{"compound": "NHCl4", "space_group": "P-1, No. 2", "method": "r2SCAN+D4", "computed bandgap [eV]": 2.72}
{"compound": "Bi3NiSc5", "space_group": "P63/mcm, No. 193", "method": "DFT (r2SCAN)", "computed bandgap [eV]": 0.00}
{"compound": "FeCsGeO4", "space_group": "Cc, No. 9", "method": "DFT (r2SCAN)", "computed bandgap [eV]": 2.77}
{"compound": "Ag2CaF8", "space_group": "I422, No. 97", "method": "hybrid DFT (HSE06)", "computed bandgap [eV]": 3.41}